r2SCAN meta-GGA predicts that Ti2PdIrSiGe (space group P21) (2 + 2 superlattice) has an average distance from Ir to its 4 nearest neighbors of 2.447 Å and an average distance from Pd to its 4 nearest neighbors of 2.455 Å.